Computed values

## CaV₂O₄ (C222₁)
HSE results
ion-clamped dielectric constant: 4.93
index of refraction: 2.22
refractive index anisotropy (Δn): 0.161
reflectance R (hν < E_g): 0.144
electronic part of the polarisability (α_el): 10.0 Å³ per formula unit

## Ca₂ZnZrS₅ (Cmc2₁)
r²SCAN results
ion-clamped dielectric constant: 6.32
ionic dielectric constant: 18.0
index of refraction: 2.51
refractive index anisotropy (Δn): 0.211
reflectance R (hν < E_g): 0.186
electronic part of the polarisability (α_el): 29.5 Å³ per formula unit